Formula  Symmetry  Method  Result
Pd₄BiSe  Imma, #74  r2SCAN  Fermi-level DOS projected onto Pd 4d orbitals (per eV per Pd atom) 0.30; Fermi-level DOS projected onto Bi 6s orbitals (per eV per Bi atom) 0.051; Fermi-level DOS projected onto Bi 6p orbitals (per eV per Bi atom) 0.32; Fermi-level DOS projected onto Se 4p orbitals (per eV per Se atom) 0.42
Ba₂NiRhBi₄  Amm2, #38  r2SCAN+rVV10  shear modulus 24.8 GPa; Young's modulus (Y) 64.9 GPa; lateral contraction ratio ν 0.31; mass density 9.11 g cm⁻³; bulk modulus 56.9 GPa; A_U 0.05
HgPuCl₆  C2/m, #12  HSE06  theoretical VBM–CBM gap 2.19 eV
ScCr₂B₄  Immm, #71  r2SCAN  heat of formation -0.56 eV/atom